First-principles data

| compound | symmetry | system | functional | remark | result | experiment |
|---|---|---|---|---|---|---|
| intermetallic MgRh6Pt | No. 12 | at the lattice parameters of MgRh6Ni | r2SCAN | doubtful: the average over energy may be far from the value at the Fermi level itself, and can even change the other way | average DOS within approximately ±0.2 eV of the Fermi level 1.040 states/eV per atom | - |
| intermetallic CoCuAl3 | No. 107 | at the lattice parameters of RuCuAl3 | v2-sregTM | - | average DOS within approximately ±0.2 eV of the Fermi level 0.298 states/eV per atom; spin polarization near the Fermi level -33.40 %; max. atomic spin moment ms 0.944 μB | - |
| intermetallic Au3Sn | No. 225 | - | HSE06 | - | average DOS within approximately ±0.2 eV of the Fermi level 0.195 states/eV per atom | - |
| YNi2Pb | P63/mmc | - | optB88-vdW | - | average DOS within approximately ±0.2 eV of the Fermi level 0.634 states/eV per atom | - |
| intermetallic InMoIr2 | No. 123 | at the lattice parameters of MgMoIr2 | LAK | - | average DOS within approximately ±0.2 eV of the Fermi level 0.422 states/eV per atom; avg. Fermi velocity vF 6.786 10⁵ m/s | - |
| VFe3 | Pm-3n | - | WC | doubtful | average DOS within approximately ±0.2 eV of the Fermi level 0.741 states/eV per atom; spin polarization near the Fermi level 12.71 %; max. atomic spin moment ms 2.160 μB | - |
| tungsten phosphide WP | No. 109 | - | r2SCAN | - | average DOS within approximately ±0.2 eV of the Fermi level 0.506 states/eV per atom; avg. Fermi velocity vF 4.972 10⁵ m/s | - |
| intermetallic Ru3PtNiAl5 | No. 99 | +1.5% shear deformation between [001] and [100] | optPBE-vdW | - | average DOS within approximately ±0.2 eV of the Fermi level 0.408 states/eV per atom | - |
| manganese telluride MnTe | No. 129 | at the lattice parameters of CoTe | PBEsol+SOC | - | average DOS within approximately ±0.2 eV of the Fermi level 0.867 states/eV per atom; max. atomic spin moment ms 1.800 μB; highest atom-resolved orbital moment mL in absolute value 0.036 μB | unstrained MnTe (NiAs type, P63/mmc): ordered moment = 5 μB (for Mn) |
| AuAl | P21/m | +1% uniaxial strain along [001] | r2SCAN | - | average DOS within approximately ±0.2 eV of the Fermi level 0.220 states/eV per atom | - |
| Ga4AlN2As3 | No. 160 | at 10 GPa | r2SCAN | - | average DOS within approximately ±0.2 eV of the Fermi level 0.057 states/eV per atom | - |
| MnS2 | Fmm2 | - | EV93 | - | average DOS within approximately ±0.2 eV of the Fermi level 0.560 states/eV per atom; avg. Fermi velocity vF 2.630 10⁵ m/s; spin polarization near the Fermi level 81.52 %; max. atomic spin moment ms 1.273 μB | MnS2 (Pa-3): ordered moment = 5 μB (for Mn, 4.2 K) |
| barium cobalt germanide BaCo2Ge | No. 194 | - | PBEsol+SOC | - | average DOS within approximately ±0.2 eV of the Fermi level 1.158 states/eV per atom; max. atomic spin moment ms 1.328 μB; highest atom-resolved orbital moment mL in absolute value 0.056 μB | - |
| zirconium niobium chromium nitride ZrNb3CrN5 | No. 44 | - | r2SCAN | - | average DOS within approximately ±0.2 eV of the Fermi level 0.469 states/eV per atom; spin polarization near the Fermi level 12.50 %; max. atomic spin moment ms 2.859 μB | - |
| titanium yttrium nitride Ti6Y2N | No. 164 | at 3 GPa | LDA | - | average DOS within approximately ±0.2 eV of the Fermi level 1.169 states/eV per atom | - |
| intermetallic Sr4AuAg3 | No. 25 | at the lattice parameters of Sr4AuZn3 | HSE06 | - | average DOS within approximately ±0.2 eV of the Fermi level 0.459 states/eV per atom | - |